GGA-PBEsol predicts that the Al monomer at an A step (square microfacet) on Re(0001) (remark: the same calculation in r2SCAN+rVV10 missed its lab check on barriers) has a hopping activation energy on the upper side of the step, on the terrace of 0.118 eV, an energy barrier for hops parallel to the step, at its lower edge of 0.604 eV, a hopping barrier for interlayer transport down the step, measured from the upper-edge site of 0.387 eV, an Ehrlich-Schwoebel (ES) barrier, hopping mechanism, as descent saddle minus terrace saddle of 0.293 eV, a step-descent barrier by exchange, from the upper step edge of 0.574 eV and an ESB for descent by exchange (descent transition state relative to terrace transition state) of 0.480 eV.
r2SCAN+rVV10 gives a single Ni adatom at a close-packed step of Cu(100) (remark: this method missed its lab check on barriers) a hopping activation energy on the upper side of the step, on the terrace of 0.673 eV, an energy barrier for hops parallel to the step, at its lower edge of 0.422 eV, a hopping barrier for interlayer transport down the step, measured from the upper-edge site of 0.984 eV, an Ehrlich-Schwoebel (ES) barrier, hopping mechanism, as descent saddle minus terrace saddle of 0.358 eV, a step-descent barrier by exchange, from the upper step edge of 0.549 eV and an ESB for descent by exchange (descent transition state relative to terrace transition state) of -0.078 eV.
GGA-PBEsol predicts that a single Mn adatom at an A step (with a square microfacet) of Rh(111) (remark: the same calculation in r2SCAN+rVV10 missed its lab check on barriers) has a hopping activation energy on the upper side of the step, on the terrace of 0.139 eV, an energy barrier for hops parallel to the step, at its lower edge of 0.480 eV, a hopping barrier for interlayer transport down the step, measured from the upper-edge site of 0.498 eV, an Ehrlich-Schwoebel (ES) barrier, hopping mechanism, as descent saddle minus terrace saddle of 0.514 eV, a step-descent barrier by exchange, from the upper step edge of 0.614 eV and an ESB for descent by exchange (descent transition state relative to terrace transition state) of 0.630 eV.
RPBE predicts that a single Zn adatom at a close-packed step of Ni(100) (remark: the same calculation in r2SCAN+rVV10 missed its lab check on barriers) has a hopping activation energy on the upper side of the step, on the terrace of 0.376 eV, an energy barrier for hops parallel to the step, at its lower edge of 0.260 eV, a hopping barrier for interlayer transport down the step, measured from the upper-edge site of 0.469 eV, an Ehrlich-Schwoebel (ES) barrier, hopping mechanism, as descent saddle minus terrace saddle of 0.129 eV, a step-descent barrier by exchange, from the upper step edge of 0.897 eV and an ESB for descent by exchange (descent transition state relative to terrace transition state) of 0.557 eV.
RPBE gives a single Ti adatom at a B step (with a triangular microfacet) of Pd(111) (remark: the same calculation in r2SCAN+rVV10 missed its lab check on barriers; the adatom is metastable, as it's lower once it enters or rearranges the surface; the slab's magnetism may be an artefact) a hopping activation energy on the upper side of the step, on the terrace of 0.074 eV, an energy barrier for hops parallel to the step, at its lower edge of 0.210 eV, a hopping barrier for interlayer transport down the step, measured from the upper-edge site of 1.084 eV and an Ehrlich-Schwoebel (ES) barrier, hopping mechanism, as descent saddle minus terrace saddle of 1.010 eV.
r2SCAN+rVV10 gives Sn adatom at a close-packed Au(100) step (remark: this method missed its lab check on barriers) a hopping activation energy on the upper side of the step, on the terrace of 0.746 eV, an energy barrier for hops parallel to the step, at its lower edge of 0.395 eV, a hopping barrier for interlayer transport down the step, measured from the upper-edge site of 0.917 eV, an Ehrlich-Schwoebel (ES) barrier, hopping mechanism, as descent saddle minus terrace saddle of 0.164 eV, a step-descent barrier by exchange, from the upper step edge of 0.646 eV and an ESB for descent by exchange (descent transition state relative to terrace transition state) of -0.107 eV.
r2SCAN+rVV10 predicts that Pt adatom at a close-packed W(110) step (remark: this method missed its lab check on barriers; the slab's magnetism may be an artefact) has a hopping activation energy on the upper side of the step, on the terrace of 0.682 eV, an energy barrier for hops parallel to the step, at its lower edge of 0.500 eV and an Ehrlich-Schwoebel (ES) barrier, hopping mechanism, as descent saddle minus terrace saddle of 0.097 eV.
RPBE gives Pd adatom at a close-packed V(110) step (remark: the same calculation in r2SCAN+rVV10 missed its lab check on barriers; the program warned about an electronic state) a hopping activation energy on the upper side of the step, on the terrace of 0.330 eV, an energy barrier for hops parallel to the step, at its lower edge of 0.325 eV, an Ehrlich-Schwoebel (ES) barrier, hopping mechanism, as descent saddle minus terrace saddle of 0.847 eV, a step-descent barrier by exchange, from the upper step edge of 0.425 eV and an ESB for descent by exchange (descent transition state relative to terrace transition state) of 0.227 eV.
GGA-PBEsol gives a single Ni atom adsorbed at the B step edge (triangular microfacet) of Ag(111) (remark: the same calculation in r2SCAN+rVV10 missed its lab check on barriers) a hopping activation energy on the upper side of the step, on the terrace of 0.072 eV, an energy barrier for hops parallel to the step, at its lower edge of 0.374 eV, a hopping barrier for interlayer transport down the step, measured from the upper-edge site of 0.632 eV, an Ehrlich-Schwoebel (ES) barrier, hopping mechanism, as descent saddle minus terrace saddle of 0.558 eV, a step-descent barrier by exchange, from the upper step edge of 0.075 eV and an ESB for descent by exchange (descent transition state relative to terrace transition state) of 0.000 eV.
GGA-PBEsol predicts that a single Ni adatom at an A step (with a square microfacet) of Hf(0001) (remark: the same calculation in r2SCAN+rVV10 missed its lab check on barriers) has a hopping activation energy on the upper side of the step, on the terrace of 0.309 eV, an energy barrier for hops parallel to the step, at its lower edge of 0.648 eV, a hopping barrier for interlayer transport down the step, measured from the upper-edge site of 1.330 eV, an Ehrlich-Schwoebel (ES) barrier, hopping mechanism, as descent saddle minus terrace saddle of 1.059 eV, a step-descent barrier by exchange, from the upper step edge of 0.693 eV and an ESB for descent by exchange (descent transition state relative to terrace transition state) of 0.422 eV.